Simulation summary

| Crystal | Space group | Case | Functional | Remark | Result |
|---|---|---|---|---|---|
| intermetallic Pd3AgAu5 | P31m | (0001) face, slab: large | r2SCAN meta-GGA | - | adsorption energy of O by r2SCAN 2.43 eV; adsorption energy of OOH by r2SCAN 4.31 eV; adsorption energy of O less that of OOH by r2SCAN -1.89 eV |
| intermetallic Ru4Cu | P-3m1 | (0001) face, slab: large | r2SCAN meta-GGA | - | adsorption energy of O by r2SCAN 0.34 eV |
| Ti2Pd10AgAu5In2 | C2/m | (001) surface, slab: large | r2SCAN meta-GGA | - | adsorption energy of O by r2SCAN 2.55 eV; adsorption energy of OOH by r2SCAN 4.37 eV; adsorption energy of O less that of OOH by r2SCAN -1.83 eV |
| nickel boride Ni3B | Pnma | slab: large | r2SCAN meta-GGA | −0.64 eV on another face | adsorption energy of O by r2SCAN -0.43 eV |
| manganese cobalt platinum germanide MnCoPtGe | F-43m | (110) face, slab: large | r2SCAN meta-GGA | - | adsorption energy of O by r2SCAN -0.11 eV |
| intermetallic Fe7Co11 | Cmmm | (010) face | r2SCAN meta-GGA | - | adsorption energy of O by r2SCAN -0.44 eV |
| intermetallic FeCo11 | P-3m1 | (0001) face, slab: large | r2SCAN meta-GGA | - | adsorption energy of O by r2SCAN -0.51 eV |
| Ni3Pt2 | R-3m | (0001) surface, slab: large | r2SCAN meta-GGA | - | adsorption energy of O by r2SCAN 2.45 eV; adsorption energy of OOH by r2SCAN 4.30 eV; adsorption energy of O less that of OOH by r2SCAN -1.85 eV |